r²SCAN gives MgNi4H5 (space group I4/m) a magnetic moment per atom of 0.00 μB/atom.
PBEsol, with HSE06's band energies gives TmTh2Pt2AgSn3 (space group P3m1, No. 156) (carriers: holes) a percentage of hole resistivity due to acoustic phonon scattering (rounded to the nearest 5%) of 25 % and a valence-band DOS mass m*_DOS based on HSE06 band energies of 0.79 m_0.